DFT results

| Compound | Theory | Remark | Energy penalty for substitutional occupancy by F relative to its most stable state there [eV] | Energy penalty for interstitial occupancy by F relative to its most stable state there [eV] |
|---|---|---|---|---|
| F bulk diffusion in Mo (bcc) | PBEsol | the same calculation in r2SCAN missed its lab check | 0.00 | 0.41 |